Simulation summary

Task: estimate the PBEsol result for ZrPdAg (I4mm).
Answer: volume per atom 17.5 A^3/atom